formula & space group & system & theory & remark & result & lab value \\
\hline
CuPb$_4$S$_2$Te$_3$ & I4mm, #107 & - & PET-OMat-S (machine-learned potential) & - & lowest ω$_{opt}$(Γ) (< 0 if imaginary) -67.26 cm⁻¹ & - \\
Fe$_2$SiGe & P2$_1$, #4 & - & PET-OMat-S (machine-learned potential) & - & lowest ω$_{opt}$(Γ) (< 0 if imaginary) 149.2 cm⁻¹ & - \\
Si$_2$Te$_3$ & P-31m, #162 & - & rev-vdW-DF2 & - & lowest ω$_{opt}$(Γ) (< 0 if imaginary) 60.72 cm⁻¹ & - \\
Sr$_2$LuSbO$_6$ & C2/m, #12 & - & MACE-MPA-0 (machine-learned potential) & - & lowest ω$_{opt}$(Γ) (< 0 if imaginary) 67.73 cm⁻¹ & - \\
C9H5N & P-1 & at 1.5 GPa & r2SCAN+D3(BJ) & - & lowest ω$_{opt}$(Γ) (< 0 if imaginary) 37.92 cm⁻¹ & - \\
NiMoSb$_2$ & P6$_3$/mmc, #194 & - & DFT (PBEsol) & - & lowest ω$_{opt}$(Γ) (< 0 if imaginary) 91.32 cm⁻¹ & - \\
Co$_7$Ga & I4/mmm, #139 & - & r2SCAN meta-GGA & doubtful & lowest ω$_{opt}$(Γ) (< 0 if imaginary) 149.2 cm⁻¹ & - \\
CaMn2NP & Cmcm & - & MACE-MPA-0 (machine-learned potential) & - & lowest ω$_{opt}$(Γ) (< 0 if imaginary) 136.5 cm⁻¹ & - \\
Sr$_5$Pt$_2$Sn & I4/mcm, #140 & - & DFT (PBEsol) & - & lowest ω$_{opt}$(Γ) (< 0 if imaginary) 53.39 cm⁻¹ & - \\
PtPd$_6$Cu & P4/mmm, #123 & - & PET-OMat-S (machine-learned potential) & - & lowest ω$_{opt}$(Γ) (< 0 if imaginary) 90.96 cm⁻¹ & - \\
Fe$_7$Pd$_9$ & I4/mmm, #139 & - & DFT (PBEsol) & not the ground state & lowest ω$_{opt}$(Γ) (< 0 if imaginary) 85.50 cm⁻¹ & - \\
BiAsO$_4$ & I4$_1$/amd, #141 & - & DFT (PBEsol) & - & lowest ω$_{opt}$(Γ) (< 0 if imaginary) 63.34 cm⁻¹; mean clamped-ion dielectric constant 4.926; absorption edge at α = 10 μm⁻¹ 3.342 eV; reflectance R at λ = 589 nm 17.20 %; real part of the complex refractive index at 589 nm 2.417; optical extinction coefficient at a wavelength of 589 nm 0.000 & BiAsO4 (β, I41/a): refractive index = 2.2 (at 589 nm, only one index listed) \\